Task: estimate the a collision-limit estimate on ωB97M(2)//PBE0-D3(BJ) result for the gas-phase reaction MoF5(NMe2) → MoF5 + NMe2 (remark: not checked against measurements).
Answer: log10 of an upper bound on the high-pressure rate constant in s⁻¹ (200 °C) -3.8, log10 of an upper bound on the high-pressure rate constant in s⁻¹ (300 °C) 0.4 and log10 of an upper bound on the high-pressure rate constant in s⁻¹ (400 °C) 3.3

Q: What does PBEsol (partly with r²SCAN force constants) + T-matrix and Boltzmann transport give for a H interstitial (H_i) in diamond cubic silicon (Fd-3m, #227) (defects of charge +1, ignoring scattering from mobile carriers) (remark: the same calculation in r2SCAN missed its lab check on dopants that give free carriers; rough, as an atom is too loosely held to be harmonic; rough, as it relaxed to another structure than r2SCAN's; that move may be an artifact of one k-point; rough, as its distortion may be an artifact of one k-point)?
A: The lattice thermal conductivity at 300 K (1e17 defects/cm³) is 131 W/(m K), the lattice thermal conductivity at 300 K (1e18 defects/cm³) is 130 W/(m K), the lattice thermal conductivity at 300 K (1e19 defects/cm³) is 122 W/(m K), the lattice thermal conductivity at 300 K (1e20 defects/cm³) is 92.3 W/(m K) and the lattice thermal conductivity at 300 K (1e21 defects/cm³) is 49.0 W/(m K).

Task: estimate the RPBE ΔSCF on r²SCAN+rVV10 geometries result for a surface W atom (bonded to 10 W, and to N of the adsorbate; 0.2 Å above the adsorbate-free surface's top heavy atom; one of 3 alike) beside intact adsorbed HfCp(NMe2)3 on bare W(110) (coverage 0.88 per nm²) (remark: its lab check passed, but had no case like this).
Answer: core-level W 4f7/2 binding energy (from the Fermi level, calibrated to one measured line) 31.31 eV and core-level W 4f7/2 binding-energy shift (relative to the substrate's own line) -0.08 eV

Q: What does PW6B95-D3(BJ)//ωB97X-D3(BJ) give for the formation of PtH(SiHCl2)Cl2(CO)2 from PtCl2(CO)2 and SiH2Cl2 by gas-phase oxidative addition (remark: the same calculation in ωB97M-V missed its lab check on transition metals' reaction enthalpies)?
A: The reaction enthalpy at 298 K is 27.2 kJ/mol.

Q: What does transition-state theory on HSE06-D3(BJ)//r²SCAN+rVV10 give for the reaction Ru(PhEt)(Et-chd·H)* + H2 → RuH(PhEt)* + Et-chd·H2 on amorphous Al2O3 with 7.2 OH per nm², carrying the product of O-H* + Ru(PhEt)(Et-chd) → O-Ru(PhEt)(Et-chd·H)* (1.11 nm² cell, gas at 10 Pa) (remark: not checked against measurements; a higher saddle may lie on the way; a lower path may exist; its electronic state is in doubt; one patch of a glass that a learned potential made; the slab has a lower form; with estimated vibrations)?
A: The log10 of the rate constant of the reaction from the adsorbed state in s⁻¹ (250 °C) is -2.9.

Task: estimate the RPBE ΔSCF on r²SCAN+rVV10 geometries result for a surface Ti atom (bonded to 8 Si, and to Cl and Mo of the adsorbate; level with the adsorbate-free surface's top heavy atom) beside intact adsorbed MoO2Cl2 on TiSi2(001) (Strukturbericht C54, clean surface) (θ = 0.64 nm⁻²) (remark: its lab check passed, but had no case like this; the thin slab distorts; the surface is metastable, as it has a lower form; partly dissociated, with a bond stretched by over 18%; at best metastable, as a reacted form is lower).
Answer: core-level Ti 2p3/2 binding-energy shift (relative to the substrate's own line) 0.58 eV

Task: estimate the ωB97M-V//PBE0-D3(BJ) result for the gas-phase reaction [TiF4]2 → 2 TiF4 (remark: not checked against measurements).
Answer: dissociation enthalpy at 298 K 33.1 kJ/mol, Gibbs energy of reaction at 298 K and 1 bar -10 kJ/mol, Gibbs energy of reaction at 500 K and 1 bar -43 kJ/mol and Gibbs energy of reaction at 700 K and 1 bar -74 kJ/mol

Q: What does LAK give for Na5Sn2 (R-3m) (r2SCAN structure)?
A: The mean Fermi velocity is 6.25 ×10⁵ m/s.

Task: estimate the r²SCAN+rVV10 with HSE06 band edges result for Ga at the Bi position (Ga_Bi) in rhombohedral bismuth telluride (R-3m, #166) (atoms exchanged with reservoirs of the pure elements) (remark: not checked against measurements).
Answer: formation energy with Fermi level in mid gap 0.35 eV and most stable charge with Fermi level in mid gap 0.00 e

Q: What does HSE06 on r²SCAN geometries give for a Ga atom (bonded to 5 O; 3.98 Å from the defect) at interstitial H (charge -1; as H on metal; nearest metals In at 1.8 Å, In at 2.9 Å, Zn at 3.3 Å, In at 3.4 Å and Zn at 3.5 Å) in amorphous InGaZnO4 of low density (5.24 g/cm³) (remark: such values missed their lab check; a learned potential made the glass; usually not the lowest form at this charge)?
A: The quadrupole coupling C_Q of ⁷¹Ga is 9.5 MHz.

Task: estimate the r2SCAN result for a Zn atom (neighbours O at 1.89, 2.04 and 2.09 Å; nearest metal Zn at 2.56 Å; 2.07 Å from the defect) at an O vacancy (charge +1; the missing O was bonded to 1 In, 1 Ga and 2 Zn; nearest metals Zn at 1.8 Å, Zn at 2.1 Å, In at 2.1 Å, Ga at 2.4 Å and Zn at 3.5 Å) in amorphous InGaZnO_x (In/Ga/Zn molar ratio 1/1/2) (remark: not checked against measurements; a learned potential made the glass; it may ionize in a larger cell; the isotropic part lacks core polarization; this form is never the stable one in HSE06).
Answer: isotropic ⁶⁷Zn hyperfine coupling 194 MHz, principal ⁶⁷Zn hyperfine value (smallest in size) 183 MHz, principal ⁶⁷Zn hyperfine value (middle in size) 187 MHz and principal ⁶⁷Zn hyperfine value (largest in size) 212 MHz

Task: estimate the optB88-vdW//r²SCAN+rVV10 result for the reaction MoCl5 → MoCl4* + Cl* at a full inhibitor layer of butanethiol (bound by BuSH → C4H9S* + ½ H2; 5.9 per nm²) on pristine Mo(110) (slab cell with a surface area of 1.54 nm²) (remark: not checked against measurements; the inhibitors move aside, over an unknown barrier; the top may be a constrained point on the way into the layer).
Answer: transition-state energy (relative to the separated reactants) 0.48 eV

Q: What does r²SCAN+rVV10 give for anatase-phase TiO2 in which zirconium replaces 5 of the titanium atoms in 8 formula units (SQS, no configurational averaging, zero stress, space group: P2) (remark: not checked against measurements)?
A: The calculated band gap is 3.26 eV.

Q: What does harmonic transition-state theory on RPBE//rev-vdW-DF2 give for the surface reaction Co(CH2CHCH2)(CO)3(ads) → Co(CH2CHCH)(CO)3(ads) + H(ads) on Co/Si-terminated CoSi(100) with 14.1 Si adatoms per nm² (lateral cell area: 1.56 nm²) (remark: the surface itself rearranges; an adsorbed state may be short-lived; may be too fast, as any rise to the separated fragments isn't counted)?
A: The log10 of the backward rate constant in s⁻¹ (300 °C, per site at unit coverages) is 9.6.

Task: estimate the ωB97X-D3(BJ) result for gaseous BMeF (name: fluoro(methyl)boron).
Answer: Hirshfeld charge on the B atom 0.17 e, Hirshfeld charge on the methyl ligand -0.03 e, Hirshfeld charge on the F atom -0.14 e, Hirshfeld spin population on the B atom 0.77, Hirshfeld spin population on the methyl ligand 0.14 and Hirshfeld spin population on the F atom 0.09

Task: estimate the ωB97M-V//ωB97X-D3(BJ) result for gaseous TiCpCl2⁺ (cation of: dichloro(cyclopentadienyl)titanium).
Answer: ground-state spin multiplicity 1

Task: estimate the PBE0-D3(BJ)/SMD//B3LYP-D4 with no outer waters result for the aqueous equilibrium [VO(OH)3] + H3PO4 + H2O ⇌ [VO2(H2PO4)(H2O)3] (ligand, in any protonation state: phosphate) (remark: not checked against measurements, and ωB97M-V/SMD's mean absolute error on binding constants is 8.1 log units).
Answer: log10 of the equilibrium constant at 25 °C -5.4

Task: estimate the HSE06 on r²SCAN geometries result for a Zn atom (bonded to 4 O; 2.68 Å from the defect) at interstitial H (charge -1; as a hydroxyl; nearest metals Zn at 2.4 Å, Zn at 2.7 Å, In at 2.7 Å, In at 2.7 Å and In at 2.8 Å) in amorphous InGaZnO_x (In/Ga/Zn molar ratio 1/3/6) (remark: such values missed their lab check; a learned potential made the glass; metals trap two of the electrons, and in HSE06 such forms are almost never as stable as charge +1; includes a lasting rearrangement of the glass).
Answer: quadrupole coupling C_Q of ⁶⁷Zn 14.0 MHz

Task: estimate the RPBE result for the hcp Ru(0001) / CsCl-type RuSi(110) junction (listed from the bottom up, matched at 15:8 surface cells, strained by up to 0.8%, close-packed rows parallel) (remark: the same calculation in r2SCAN missed its lab check; an idealized interface).
Answer: work of adhesion (between the lower Ru and the upper RuSi) 3.40 J/m²

Task: estimate the PBE0-D3(BJ) result for the gas-phase reaction BBr3(SMe2) → BBr3 + Me2S.
Answer: B-S distance to the leaving ligand in the reactant 1.964 Å, total Wiberg-Mayer bond order to the leaving ligand 0.81, relaxed force constant of the bond that breaks 138 N/m, Bader charge on the leaving ligand in the reactant 0.16 e and electronic dissociation energy to unrelaxed fragments 189 kJ/mol

Q: What does rev-vdW-DF2 give for AlCl on the Al-terminated (100) surface of RuAl?
A: The shortest bond from adsorbate Al to surface Al is 2.63 Å, the shortest bond from adsorbate Cl to surface Al is 2.38 Å and the Al-Cl bond length within the adsorbate is 2.43 Å.

Task: estimate the B2GP-PLYP-D3(BJ)//ωB97X-D3(BJ) result for the gas-phase dissociative ionization e⁻ + AlMe2(NH3) → AlMe(NH3) + CH3⁺ + 2 e⁻ (remark: not checked against measurements).
Answer: thermochemical threshold energy at 0 K 12.05 eV

Q: What does RPBE//r²SCAN+rVV10 give for the reaction Sn (second layer) + Si (top layer) → Sn (top layer) + Si (second layer) (direct exchange between the top two layers; the two bonded atoms swap places directly, with no adatom or vacancy to help) on H/Si(001)-(2×1) (lateral cell area of 2.36 nm²) (remark: not checked against measurements)?
A: The reaction energy is -0.01 eV.

Q: What does PBE0-D3(BJ)//ωB97X-D3(BJ) give for the gas-phase dissociative electron attachment e⁻ + HfCl3(NMe2) → HfCl3 + NMe2⁻ (remark: not checked against measurements)?
A: The thermochemical threshold energy at 0 K is 3.70 eV.

Task: estimate the optB88-vdW//rev-vdW-DF2 result for BO* on Si-terminated PtSi(011) (setting with b < a < c) (remark: the same calculation in rev-vdW-DF2 missed its lab check).
Answer: formation energy (against BH3(g), H2O(g) and H2(g)) -1.73 eV

Q: What does HSE06 give for Hf at the B position (Hf_B) in cubic boron arsenide (charge state +1, Hf relaxed off-center) (remark: from a small supercell, whose images affect the defect strongly)?
A: The distance from Hf to As (the 3 nearest As among the neighbors of Hf and of its starting site) is 2.40 Å, the stretching force constant between Hf and As (the 3 nearest As among the neighbors of Hf and of its starting site) is 17.0 eV/Å², the distance from Hf to B (the 3 nearest B among the neighbors of Hf and of its starting site) is 2.64 Å, the stretching force constant between Hf and B (the 3 nearest B among the neighbors of Hf and of its starting site) is 1.8 eV/Å², the distance from Hf to As (the 4th nearest As among the neighbors of Hf and of its starting site) is 2.89 Å and the stretching force constant between Hf and As (the 4th nearest As among the neighbors of Hf and of its starting site) is 2.3 eV/Å².

Task: estimate the rev-vdW-DF2 result for SiClF2 on the Si-terminated (10-12) surface of TaSi2.
Answer: shortest bond from adsorbate Si to surface Ta 2.63 Å, F-Si bond length within the adsorbate 1.62 Å and Si-Cl bond length within the adsorbate 2.11 Å

Task: estimate the LAK on r²SCAN geometries result for an O atom (bonded to 3 Ga; 3.83 Å from the defect) at an O vacancy (charge +2; the missing O was bonded to 3 Ga; nearest metals Ga at 2.6 Å, Ga at 2.8 Å, Ga at 2.8 Å, Ga at 3.0 Å and Ga at 3.2 Å) in Ga2O3 in the amorphous phase (remark: such values missed their lab check; a learned potential made the glass).
Answer: quadrupole coupling C_Q of ¹⁷O 5.17 MHz

Task: estimate the rev-vdW-DF2 result for monolayer MoS2 on a polar monolayer of α-In2Se3-type Ga2S3 (2×2 on √3×√3 cells, rotated by 30°, the polar layer strained to fit, the polar layer's dipole away from MoS2, which lies on its sixfold side) (remark: not checked against measurements).
Answer: valence band maximum relative to the vacuum above -6.168 eV and conduction band minimum relative to the vacuum above -5.403 eV

Task: estimate the HISS + transition-state theory with a kT/h prefactor result for a C dangling bond on a top-layer C_Si antisite back-bonded to three C atoms near the polar-face SiO2/4H-SiC interface (model 4) (0.9 Å into the 4H-SiC from interface 1, the Si face, (0001), of 4H-SiC against SiO2, total charge 0, reaction: C• + H2O → C-OH + H) (remark: one path at one site in one model; not checked against measurements).
Answer: log10 of the zero-point-corrected forward rate per second (at 125 °C) -17.0, log10 of the zero-point-corrected forward rate per second (at 400 °C) -4.6, log10 of the zero-point-corrected reverse rate per second (at 125 °C) -0.9 and log10 of the zero-point-corrected reverse rate per second (at 400 °C) 5.0

Task: estimate the HSE06 on r²SCAN geometries result for an In atom (neighbours O at 2.11, 2.13, 2.15, 2.28, 2.29 and 2.48 Å; H at 2.03 Å; nearest metal Zn at 2.87 Å; 2.03 Å from the defect) at an O vacancy holding one H (charge 0; as H on metal; the missing O was bonded to 3 In and 1 Zn; nearest metals In at 1.8 Å, Zn at 2.1 Å, In at 2.2 Å, In at 2.4 Å and Ga at 3.3 Å) in amorphous In-Ga-Zn oxide (In:Ga:Zn = 2:1:1) (remark: not checked against measurements; a learned potential made the glass; it may ionize in a larger cell; this method's Ga and In couplings were 30 to 70% too small in two measured radicals; the isotropic part lacks core polarization; this form is never the stable one in HSE06).
Answer: isotropic ¹¹⁵In hyperfine coupling 86.0 MHz, principal ¹¹⁵In hyperfine value (smallest in size) 76.0 MHz, principal ¹¹⁵In hyperfine value (middle in size) 76.0 MHz and principal ¹¹⁵In hyperfine value (largest in size) 106 MHz

Task: estimate the ωB97M(2)//PBE0-D3(BJ) result for the gas-phase reaction ZnH(vinyl) → Zn + C2H4 (remark: not checked against measurements).
Answer: activation enthalpy at 298 K (one step) 329.9 kJ/mol